Calculated properties

formula, symmetry, case, theory, remark, result
amorphous 1:1:4 indium-gallium-zinc oxide, -, "O atom (bonded to 4 Zn; 2.82 Å from the defect) at an O vacancy (charge 0; the missing O was bonded to 1 In, 1 Ga and 2 Zn; nearest metals Ga at 1.6 Å, Zn at 1.7 Å, In at 2.1 Å, Zn at 2.6 Å and Ga at 3.3 Å)", DFT-r2SCAN, not checked against measurements; a learned potential made the glass; with the core hole its sign may differ, initial-state O 1s binding-energy shift (relative to its element's mean in the defect-free film) 0.05 eV; initial-state O 1s binding-energy shift (relative to the same atom without the defect) 0.10 eV
P-4m2 phase of InAlP₂ with magnesium substituted for 6.25% of its aluminum atoms (6.8×10²⁰ dopants per cm³), -, "ordered alloy, periodic dopants in charge state q = 0, undoped lattice parameters from r2SCAN, w/o SOC", DFT-r2SCAN, not checked against measurements, "dopant scattering potential for holes (rms matrix element times cell volume, between states 0.55 Å⁻¹ apart and 0.19 eV from the band edge) 37 eV Å³"
amorphous 2:1:1 indium-gallium-zinc oxide, -, "Zn atom (bonded to 4 O; 3.65 Å from the defect) at an O vacancy (charge 0; the missing O was bonded to 2 In, 1 Ga and 1 Zn; nearest metals Ga at 2.2 Å, Zn at 2.2 Å, In at 2.3 Å, In at 2.6 Å and In at 3.0 Å)", LAK on r²SCAN geometries, such values missed their lab check; a learned potential made the glass; includes a lasting rearrangement of the glass, quadrupole coupling C_Q of ⁶⁷Zn 26.7 MHz
the gas-phase abstraction Cu(iPr-amd) + O → Cu(CH3CH(CH2)NC(CH3)NCH(CH3)CH3) + OH, -, "iPr-amd: N,N'-diisopropylacetamidinate", transition-state theory with Eckart tunneling on PW6B95-D3(BJ)//ωB97X-D3(BJ), "not checked against measurements; in ωB97M-V at 300 °C it's limited by collisions, so only an upper bound; overstated, as the saddle lies below the reactants; the pair may be trapped as a complex", "log10 of the rate constant in cm³ molecule⁻¹ s⁻¹ (100 °C, high-pressure limit) -9.2; log10 of the rate constant in cm³ molecule⁻¹ s⁻¹ (200 °C, high-pressure limit) -9.2; log10 of the rate constant in cm³ molecule⁻¹ s⁻¹ (300 °C, high-pressure limit) -9.1; log10 of the rate constant in cm³ molecule⁻¹ s⁻¹ (400 °C, high-pressure limit) -9.1"
gaseous SiCl3(OH), -, name: trichloro(hydroxy)silane, binary-encounter-Bethe (BEB) theory on G0W0 levels//ωB97X-D3(BJ), not checked against measurements, electron energy at the peak of the ionization cross section 74 eV
O_i near the a-Al₂O₃/a-InGa₃Zn₂O₈ interface, -, "0.8 Å past interface 1 into the amorphous InGa₃Zn₂O₈, for q = +1 bound to 1 O + 1 Zn, for q = -2 bound to 1 Al + 1 Ga + 1 Zn", DFT-r2SCAN, one site in one model; a metastable level in HSE06; the glass itself may hold the carrier; includes a wider rearrangement of the stack; the defect moves or rebonds away from this site; not converged with the cell's size; its depth differs with its charge; the same calculation in HSE06 missed its lab check, transition level above valence band of amorphous InGa3Zn2O8 (-1/-2) 0.64 eV
reaction ScI3* + SiCl3* → ScI2* + SiCl3I* on Sc/Si-terminated ScSi(010) (axes c < a < b), -, -, rev-vdW-DF2, "this method missed its lab check; close to its periodic image, so may depend on the cell's size; only an estimate, as no saddle converged; a reactant or product has no intact minimum; further bonds break past the saddle", activation barrier from the separately adsorbed reactants 0.65 eV
rhombohedral Bi2Se3, R-3m, interstitial C, r²SCAN+rVV10 with HSE06 band edges, "a lower state may be missing; spin-orbit coupling matters here, and is left out; a charge may not be stable; this method missed its lab check", transition level above valence band (+4/+3) 0.41 eV; transition level below conduction band (+4/+3) 0.39 eV; transition level above valence band (+3/+2) 0.42 eV; transition level below conduction band (+3/+2) 0.39 eV; transition level above valence band (+2/+1) 0.44 eV; transition level below conduction band (+2/+1) 0.37 eV